Simulation summary

Q: What does AK13 give for Sr2Li2MgO2Se2 in I4/mmm?
A: The electron effective mass m* is 0.61 m_0.

Q: What does GGA-PBEsol give for AgInSnTe$_4$ in I$\bar{4}$?
A: The electron effective mass m* is 0.06 m_0.